Calculated properties

| Compound | Symmetry | System | Theory | Remark | Result |
|---|---|---|---|---|---|
| polar o-phase (Pca21) HfO2 (110) film with 12 layers of metal ions and vacuum on both sides | - | polar axis c, bare | one-shot HSE06 on r2SCAN+rVV10 orbitals and geometries | this method missed its lab check; the k-mesh can miss a band edge | ionisation energy from the bulk band edge (mean of both faces) 7.01 eV |
| an isolated pair of neutral Ag and Sb atoms | - | lowest electronic state found, classical scattering by the repulsive part of the potential, Sb striking Ag at rest, by laboratory energy | scalar-relativistic r2SCAN | not checked against measurements | nuclear stopping cross-section εn at an incident energy of 213 eV 571 eV Å²; nuclear stopping cross-section εn at an incident energy of 639 eV 1130 eV Å²; nuclear stopping cross-section εn at an incident energy of 2129 eV 2100 eV Å²; nuclear stopping cross-section εn at an incident energy of 6386 eV 3450 eV Å² |
| freestanding Hf0.5Zr0.5O2 membrane with (101) faces and 5 cation layers, derived from the tetragonal P42/nmc polymorph | - | indexed on a 3.6 × 3.6 × 5.2 Å cell, Hf and Zr in alternate planes, with 6 H2O taken up on each face per 45 Å² cell | r2SCAN+rVV10 | the same calculation in HSE06 missed its lab check; some molecules are loosely bound and turn easily; sensitive to the arrangement of H; the k-mesh can miss a band edge | E_vac − E_VBM(bulk) on the side with the higher vacuum level 5.77 eV; bulk-referenced ionization potential on the side with the lower vacuum level 5.70 eV |
| the first transition state in the aqueous cleavage of the Si-N bond of Si(NH2)3-NHSiH3 (a cluster model of silicon nitride) by HF with acetic acid | - | 3 further explicit waters, etchant at 1 mol/L, its parts already together, associative path; at this point: Si-F forms | ωB97M-V/SMD//B3LYP-D4 | - | Wiberg index of the scissile Si–N bond to the leaving group 0.83; IAO partial charge of the central Si 1.76 e; IAO partial charge of the leaving nitrogen atom -1.17 e; WBI(Si–F, forming) 0.14 |
| ZnCl adsorbed on Mo(110) | - | - | optB88-vdW//rev-vdW-DF2 | the same calculation in rev-vdW-DF2 missed its lab check; some starts fell apart, so it may be short-lived | E_form (ref. Zn(s), HCl(g), H2(g)) -1.98 eV |
| unimolecular decomposition of ZnH(SH)(g) to Zn(SH)(g) and H(g) | - | - | CCSD(T)//ωB97X-D3(BJ) | not checked against measurements | bond cleavage energy at 0 K 3.37 eV |
| cubic diamond (carbon) | - | substitutional O impurity, charge +2, no free-carrier scattering | r2SCAN + T-matrix and Boltzmann transport | this method missed its lab check on dopants that give free carriers | κ_lat(300 K) at a defect concentration of 1×10¹⁷ cm⁻³ 2330 W/m-K; κph (T = 300 K, n_def = 1 × 10¹⁸ cm⁻³) 2230 W/m-K; phononic thermal conductivity at 300 K with 1 × 10¹⁹ defects per cubic centimetre 1720 W/m-K; phonon thermal conductivity at 300 K and a defect density of 1 × 10²⁰ cm⁻³ 763 W/m-K; lattice thermal conductivity at 300 K for a defect concentration of 1 × 10²¹ cm⁻³ 281 W/m-K |
| gas-phase reaction MoF6 + H2O → MoF5(OH) + HF | - | - | PBE0-D3(BJ) | - | magnitude of the imaginary vibrational frequency at the first-order saddle point 440 cm-1; breaking O-H bond length in the transition state 1.281 Å; breaking Mo-F bond length in the transition state 2.213 Å; transition-state F-H bond length (bond being formed) 1.073 Å; transition-state Mo-O bond length (bond being formed) 2.039 Å |
| gas-phase reaction WCl5 + SiH(NH2)3 → WHCl4 + SiCl(NH2)3 | - | second reactant: a molecular model of a hydride on nitride; surface modeled: silicon nitride | transition-state theory with Eckart tunneling on PW6B95-D3(BJ)//ωB97X-D3(BJ) | not checked against measurements; another of the model's groups binds in the highest saddle, which may lie too low; overstated, as the saddle lies below the reactants; strong spin-orbit coupling is left out | log₁₀ of the second-order rate constant (cm³ molecule⁻¹ s⁻¹) in the infinite-pressure limit at 100 °C -17.0; log₁₀ of the second-order rate constant (cm³ molecule⁻¹ s⁻¹) in the infinite-pressure limit at 200 °C -16.9; log₁₀ of the second-order rate constant (cm³ molecule⁻¹ s⁻¹) in the infinite-pressure limit at 300 °C -16.8; log₁₀ of the second-order rate constant (cm³ molecule⁻¹ s⁻¹) in the infinite-pressure limit at 400 °C -16.7 |
| dissociative attachment of a free electron to NSi2H6 (gas phase, products SiH3NSiH2⁻ and H) | - | parent molecule: disilylaminyl radical | ωB97M-V//ωB97X-D3(BJ) | not checked against measurements | thermochemical threshold at 0 K 0.76 eV |
| HfCl3⁻ formation through loss of neutral OH in DEA to gaseous HfCl3(OH) | - | - | B2GP-PLYP-D3(BJ)//ωB97X-D3(BJ) | not checked against measurements | thermochemical threshold at 0 K 4.48 eV |
| silicon carbide | No. 186 | 4H polytype, in compression along [0001], other stresses relaxed | r²SCAN | past the first instability in r2SCAN | interatomic distance of the most elongated Si-C neighbor pair at 24% strain in compression 1.886 Å; interatomic distance of the most elongated Si-C neighbor pair at 26% strain in compression 1.907 Å; interatomic distance of the most elongated Si-C neighbor pair at 28% strain in compression 1.933 Å; interatomic distance of the most elongated Si-C neighbor pair at 30% strain in compression 1.964 Å |
| a shorted capacitor of wurtzite AlN (0001) between CoAl(110) electrodes | - | 8 cation planes thick, CsCl-type CoAl strained to fit the film, abrupt single-domain model | spin-polarized r2SCAN+rVV10 on geometries relaxed without spin | the same calculation in r2SCAN+rVV10 missed its lab check; includes any change in the interface's bonding | ΔφBn on switching P from pointing toward the electrode to pointing away from it -0.50 eV |
| Ca,Mo co-doped antipolar orthorhombic Pbca HfO2 with 6.25% Ca and 6.25% Mo on the cation sites | - | stress-free, one quasi-random Hf28Ca2Mo2O64 cell | r2SCAN+rVV10 | - | mean qB(Ca) 1.58 e; mean qB(Hf) 2.73 e; mean qB(Mo) 2.86 e; mean qB(O) -1.33 e |
| a-InGaZnO (In:Ga:Zn = 3:1:2) | - | O atom (bonded to 4 In at 2.10 to 2.40 Å), defect-free, quenched sample 7 | r²SCAN | such values missed their lab check; a learned potential made the glass | NQCC C_Q for ¹⁷O -1.73 MHz; quadrupolar asymmetry parameter ηQ 0.34 |
| Y substituting for Al at the (10-14) twin boundary in corundum Al2O3 | - | charge 0, one solute atom per 0.67 nm² | DD-PBE0 | not checked against measurements | minimum segregation energy over all sites, relative to a substitutional site in bulk Al2O3 (negative if bound) -2.17 eV |
| clean (010) face of orthorhombic NiSi (Pnma, shortest axis b) | - | O atom (bonded to H and C, and to Ni of the surface) of intact adsorbed HCOOH, coverage 0.89 per nm² | r2SCAN+rVV10 | the thin slab distorts; the surface is metastable, as it has a lower form | O–H bond length 0.97 Å; O–C bond length 1.47 Å; O–Ni bond length to the surface 2.08 Å; z coordinate relative to the highest non-hydrogen atom of the slab without adsorbate 1.9 Å |
| aqueous conversion of [Cu(H2NSO3)(H2O)3] (roughly tetrahedral, singlet, ligand bound by 1 amide N) to [Cu(H2NSO3)(H2O)2] (T-shaped, singlet, ligand bound by 1 amide N) | - | balanced by liquid water; ligand, in any protonation state: sulfamate | PBE0-D3(BJ)/SMD//B3LYP-D4 with no outer waters | not checked against measurements | ΔG⦵ at 25 °C -5.6 kJ/mol |
| splitting of CHNH* into CH* + NH* on the mixed aluminum/iridium-terminated IrAl(110) surface | - | - | harmonic transition-state theory on RPBE//rev-vdW-DF2 | - | lg(k_fwd/s⁻¹) at 200 °C -0.5; lg(k_fwd/s⁻¹) at 300 °C 1.9; lg(k_fwd/s⁻¹) at 400 °C 3.6; 300 °C reverse rate constant per site at unit coverages, log10(k/s⁻¹) 3.4 |
| bare Ru(0001) versus methylated amorphous SiO2 (a model of SiOCH), with 2.8 Si-CH3 and 1.4 OH per nm² | - | initial uptake of bis(ethylcyclopentadienyl)ruthenium after the inhibitor butanal (100 Pa; a layer with a one-molecule gap in each cell wherever it stays), precursor at 10 Pa | transition-state theory on optB88-vdW//r2SCAN+rVV10 (no better than guessing on published processes) | r2SCAN+rVV10 missed its lab check on sticking probabilities; first steps on ideal surfaces, not a film's selectivity; one patch of a glass that a learned potential made; the slab may have a lower form; this approach missed its lab check on selectivity; uptake on Ru(0001) may be too high; uptake on SiOCH may be too high | log10 of the relative uptake rate on Ru(0001) versus SiOCH at 250 °C 14.7; log10 of the relative uptake rate on Ru(0001) versus SiOCH at 350 °C 12.0 |
| the gas-phase dissociative electron attachment e⁻ + Ru(chd)(CO)2 → Ru(CO)2⁻ + chd | - | chd: 1,3-cyclohexadiene | PBE0-D3(BJ)//ωB97X-D3(BJ) | not checked against measurements | thermochemical threshold at 0 K 1.37 eV |
| underdense amorphous InGaZnO4 of density 5.53 g/cm³ | - | O atom (bonded to 1 Ga and 3 Zn; 3.73 Å from the defect) at an O vacancy (charge 0; the missing O was bonded to 2 In and 1 Ga; nearest metals Ga at 1.2 Å, In at 1.8 Å, In at 2.6 Å, Ga at 3.3 Å and Zn at 3.6 Å) | LAK on r2SCAN geometries | such values missed their lab check; a learned potential made the glass | NQCC C_Q for ¹⁷O 2.44 MHz |
| tetragonal (P42/nmc) phase of Hf0.5Zr0.5O2 doped with Sr on 3.12% of cation sites, with 1.56% of the O sites vacant for charge compensation | - | clamped to the polar phase's (111) plane at -1% biaxial strain, in its own lowest orientation, one quasi-random Zr16Hf15SrO63 cell | HSE06 on r2SCAN+rVV10 geometries | not checked against measurements; the tetragonal cell is distorted, and is tetragonal only on average | calculated bandgap energy (counting any defect levels) 5.5 eV |
| bare (001)-oriented monoclinic WO3 surface | - | ordered monolayer of the carboxylic acid C12H24O2 (R-COOH → RCOO* + H*, R = undecyl, H* on a surface anion), 3.69 molecules per nm², 2 per cell | r2SCAN+rVV10 on rev-vdW-DF2 geometries | not checked against measurements; protons moved, so the layer isn't quite the equation's product | reaction energy per molecule relative to the uncoated surface and gas-phase molecules (negative = favorable) -2.23 eV |